DFT results

Crystal	Symmetry	Case	Functional	E_form [eV atom⁻¹]
Li3Ti3Mo4Si4N16	P3m1, No. 156	-	r²SCAN	-1.16
SrSn3Nb8O24	C2, No. 5	-	r²SCAN	-2.71
Cd2OF2	P-3m1, No. 164	-	HSE06+D3	-1.75
calcite-type InBO3	-	-	r2SCAN+rVV10	-2.34
La2InO2	I4/mmm, No. 139	-	r²SCAN	-2.66
BaLaY4O8	Pmn2_1, No. 31	-	GGA-PBEsol	-3.38
LaAu2Si2	I4/mmm, No. 139	-	r²SCAN	-0.69
Cd5Se4S	P3m1, No. 156	-	r2SCAN+rVV10	-0.73
HfV26C27	Fm-3m, No. 225	-	GGA-PBEsol	-0.52
SrHgTe2	Pnnm	-	r²SCAN	-1.08
Mg11Al6Ti6O32	R-3m, No. 166	-	r2SCANh	-3.20
CsHf4Ta2Te2Se2	P-4m2, No. 115	-	r2SCAN+rVV10	-0.86
KYGeS3	P21/m	-	r2SCAN+rVV10	-1.54
Cs2CdO2	I4/mmm, No. 139	-	r2SCAN+rVV10	-1.24
Ca6GeAsN2	P4_2/mnm, No. 136	-	r²SCAN	-1.07
TaCoSi	Pnma, No. 62	-	r²SCAN	-0.67
K2ReO3	Immm, No. 71	-	r2SCAN+rVV10	-1.74
Co3Ni	P4/nmm, No. 129	-	r²SCAN	0.00
KNbTe2	P-6m2, No. 187	-	r2SCAN+rVV10	-0.80
Mg2Ru	P-62m, No. 189	-	r²SCAN	0.06
Pd2Cu12AgAu9	P4mm, No. 99	-	r²SCAN	-0.06
Ti40CuC15N20	P-1, No. 2	spin-restricted	r²SCAN	-1.44
BaNi2B2	Cmcm, No. 63	-	GGA-PBEsol	-0.34
Na2HgSiSe4	I-4, No. 82	-	r2SCAN+rVV10	-0.78